Simulation summary

monoclinic In3AlSbPAs2 (Cm) by PET-MAD-S 1.6 (machine-learned potential) → lowest Γ-point phonon frequency excluding acoustic modes (imaginary reported as negative) 43.29 1/cm
trigonal SrRu2O6 (P-31m), ε_biax = -4.5% in the (0001) plane, all other strains zero by DFT-LDA → lowest Γ-point phonon frequency excluding acoustic modes (imaginary reported as negative) -54.34 1/cm
orthorhombic Ge3SnO8 (Pmmm) by r2SCAN meta-GGA → lowest Γ-point phonon frequency excluding acoustic modes (imaginary reported as negative) 112.2 1/cm, average lattice thermal conductivity at 300 K 24.94 W m-1 K-1, directionally averaged lattice thermal conductivity at 300 K without isotope scattering 25.88 W m-1 K-1
orthorhombic RuRhPtAl3 (Amm2), (001) in-plane biaxial strain of -1.5% by PET-OMAD-S (machine-learned potential) → lowest Γ-point phonon frequency excluding acoustic modes (imaginary reported as negative) 114.3 1/cm
monoclinic BeIn2SnAs2P2 (C2) by PET-OMat-S (machine-learned potential) → lowest Γ-point phonon frequency excluding acoustic modes (imaginary reported as negative) 68.86 1/cm
orthorhombic Ga4AsSb3 (Pmm2) by r2SCAN meta-GGA → lowest Γ-point phonon frequency excluding acoustic modes (imaginary reported as negative) 56.14 1/cm
In2Al (I4/mcm) by r2SCAN meta-GGA → lowest Γ-point phonon frequency excluding acoustic modes (imaginary reported as negative) 51.54 1/cm
ZrSHCl (R3m), +2.4% uniaxial strain along [1-100], other dimensions held by HSE06+D3(BJ) → lowest Γ-point phonon frequency excluding acoustic modes (imaginary reported as negative) 188.8 1/cm
cubic NaCaSb (F-43m) by DFT (PBEsol) → lowest Γ-point phonon frequency excluding acoustic modes (imaginary reported as negative) 154.4 1/cm, average lattice thermal conductivity at 300 K 4.955 W m-1 K-1, directionally averaged lattice thermal conductivity at 300 K without isotope scattering 4.989 W m-1 K-1
rhombohedral Hf2Zr3Rh (R-3m) by SevenNet-l3i5 (machine-learned potential) → lowest Γ-point phonon frequency excluding acoustic modes (imaginary reported as negative) -61.28 1/cm
tetragonal Mg5Zn2O7 (I4/mmm) by rigid-ion Morse (force field) → lowest Γ-point phonon frequency excluding acoustic modes (imaginary reported as negative) 90.24 1/cm
tetragonal SrIr2As2 (I4/mmm) by SevenNet-0 (machine-learned potential) → lowest Γ-point phonon frequency excluding acoustic modes (imaginary reported as negative) 26.31 1/cm